We ran DFT (LDA) on a neutral Ga-on-Mg antisite (12-fold site) in Mg6CuGa2 (P-62m) (27-atom cell, from the pure elements) and found that its defect formation enthalpy ΔHf is -0.17 eV.
When a neutral Sn-on-Ca antisite (site 1 of 3) in Ca5Au2Sn (Fmmm) (32-atom cell, from the pure elements) is calculated with DFT-PBEsol, the defect formation enthalpy ΔHf is -0.11 eV.
When a neutral iridium vacancy defect (site 1 of 3) in Ir2K3O6 (R-3, no. 148) (44-atom host supercell, chemical potentials taken from the elemental phases) is calculated with TM (remark: doubtful: it includes the strain energy of another functional's geometry), the defect formation enthalpy ΔHf is 2.09 eV.
We ran BEEF-vdW on a neutral Zr vacancy in HfZrIr4Zn2 (P4/mmm) (32-atom cell, from the pure elements) (remark: doubtful: it includes the strain energy of another functional's geometry) and found that its defect formation enthalpy ΔHf is 4.30 eV.
When neutral interstitial oxygen in AgMgF4 (P21/c, no. 14) (24-atom host supercell, chemical potentials taken from the elemental phases) is calculated with DFT-PBEsol, the defect formation enthalpy ΔHf is 2.14 eV.
When a neutral tin antisite on the titanium site in SnRh2Ti (I4/mmm, no. 139) (32-atom host supercell, chemical potentials taken from the elemental phases) is calculated with DFT-PBEsol, the defect formation enthalpy ΔHf is 2.19 eV.
We ran PET-OMAD-S (machine-learned potential) on a neutral Mg vacancy (site 2 of 3) in CaMg5Se6 (C2/m) (36-atom cell, from the pure elements) and found that its defect formation enthalpy ΔHf is 3.80 eV.
When a neutral ytterbium vacancy defect in Zn2YbAs2 (P-3m1, no. 164) (30-atom host supercell, chemical potentials taken from the elemental phases) is calculated with DFT (r2SCAN) (remark: doubtful), the defect formation enthalpy ΔHf is 2.80 eV.
We ran r2SCAN+SOC on a neutral Ca vacancy in Ca4Au3Sb (I4/mmm) (32-atom cell, from the pure elements) (remark: doubtful: it includes the strain energy of another functional's geometry) and found that its defect formation enthalpy ΔHf is 2.10 eV.
We ran MACE-MPA-0 (machine-learned potential) on a neutral magnesium vacancy defect (site 2 of 2) in HgCd4Mg2Se7 (R3m, no. 160) (42-atom host supercell, chemical potentials taken from the elemental phases) and found that its defect formation enthalpy ΔHf is 3.60 eV.
When a neutral silver antisite on the tellurium site in Ag3Pd4Te (I4/mmm, no. 139) (32-atom host supercell, chemical potentials taken from the elemental phases) is calculated with hybrid DFT (HSE06) (remark: doubtful: it includes the strain energy of another functional's geometry), the defect formation enthalpy ΔHf is 0.56 eV.
We ran DFT (r2SCAN) on neutral interstitial copper in CrLaF6 (Fm-3m, no. 225) (32-atom host supercell, chemical potentials taken from the elemental phases) and found that its defect formation enthalpy ΔHf is 3.63 eV.
When a neutral zirconium vacancy defect in CuNi2Zr (I4/mmm, no. 139) (32-atom host supercell, chemical potentials taken from the elemental phases) is calculated with MACE-MPA-0 (machine-learned potential), the defect formation enthalpy ΔHf is 3.19 eV.
We ran DFT (LDA) on a neutral oxygen vacancy defect (4-fold site) in AuSrO2 (C2/m, no. 12) (24-atom host supercell, chemical potentials taken from the elemental phases) (remark: doubtful: it includes the strain energy of another functional's geometry) and found that its defect formation enthalpy ΔHf is 2.59 eV.
When a neutral Ni-on-Ge antisite (site 1 of 5) in Ti5Pt4NiGe5 (Cm) (45-atom cell, from the pure elements) is calculated with DFT (r2SCAN), the defect formation enthalpy ΔHf is 3.35 eV.
When neutral interstitial boron in TaZrSi (P4/nmm, no. 129) (24-atom host supercell, chemical potentials taken from the elemental phases) is calculated with r2SCAN+rVV10+SOC, the defect formation enthalpy ΔHf is 1.04 eV.
We ran MACE-MPA-0 (machine-learned potential) on a neutral antimony antisite on the phosphorus site in Al4PAsSb2 (R3m, no. 160) (32-atom host supercell, chemical potentials taken from the elemental phases) and found that its defect formation enthalpy ΔHf is 0.64 eV.
We ran DFT (r2SCAN) on a neutral boron interstitial in BaB6 (Pm-3m, no. 221) (B-rich case, periodic cell with 28 atoms) (remark: doubtful: it includes the strain energy of another functional's geometry) and found that its defect formation enthalpy ΔHf is 4.25 eV.
We ran rVV10 on a neutral Zn vacancy (site 1 of 5) in Cd2HgZn5S8 (P1) (32-atom cell, from the pure elements) (remark: doubtful: it includes the strain energy of another functional's geometry) and found that its defect formation enthalpy ΔHf is 3.76 eV.
When a neutral O interstitial in Cu2NiSnO4 (P2/m) (32-atom cell, from the pure elements) is calculated with DFT-PBEsol, the defect formation enthalpy ΔHf is -0.46 eV.
When a neutral thallium vacancy defect in ZrCdTlF7 (Cmcm, no. 63) (40-atom host supercell, chemical potentials taken from the elemental phases) is calculated with MS0 (remark: doubtful: it includes the strain energy of another functional's geometry), the defect formation enthalpy ΔHf is 3.43 eV.
When a neutral silver antisite on the palladium site in AgPd2RhMg4 (R-3m, no. 166) (32-atom host supercell, chemical potentials taken from the elemental phases) is calculated with OFR2 (remark: doubtful: it includes the strain energy of another functional's geometry), the defect formation enthalpy ΔHf is 0.97 eV.
We ran DFT (r2SCAN) on a neutral Ga vacancy in MgPt2Ga (P63/mmc) (32-atom cell, from the pure elements) and found that its defect formation enthalpy ΔHf is 2.58 eV.
When neutral interstitial oxygen in YLa2Mg (I-4m2, no. 119) (36-atom host supercell, chemical potentials taken from the elemental phases) is calculated with MS-PBEl (remark: doubtful: it includes the strain energy of another functional's geometry), the defect formation enthalpy ΔHf is -5.23 eV.